compound, system, theory, remark, initial-state O 1s binding-energy shift (relative to its element's mean in the defect-free film) [eV], initial-state O 1s binding-energy shift (relative to the same atom without the defect) [eV]
a-GaZnO (Ga:Zn = 2:1), "O atom (bonded to 2 Ga and 1 Zn; 2.18 Å from the defect) at interstitial H (charge +1; as a hydroxyl; nearest metals Zn at 2.3 Å, Ga at 2.4 Å, Zn at 2.8 Å, Ga at 3.0 Å and Ga at 3.1 Å)", r2SCAN, "not checked against measurements; a learned potential made the glass; without the cell's charged background, about 0.2 eV higher per unit of positive charge; with the core hole its sign may differ", -0.33, 0.10
a-InGaO (In:Ga = 3:1), "O atom (bonded to 4 In; 3.80 Å from the defect) at an O vacancy (charge 0; the missing O was bonded to 4 In; nearest metals In at 1.7 Å, In at 2.2 Å, In at 2.4 Å, In at 2.8 Å and In at 3.3 Å)", r2SCAN, not checked against measurements; a learned potential made the glass; it may ionize in a larger cell; with the core hole its sign may differ, 0.14, 0.09